DFT results

Compound & Space group & Case & Theory & Result \\
\hline
TiWC & P3m1 & - & PET-MAD-S 1.6 (machine-learned potential) & formation energy -0.6 eV/atom \\
NbSiAs & - & (100)-oriented film, ≈10-Å-thick layer & WC & density of states within about 0.2 eV of the Fermi level 0.490 states/eV per atom \\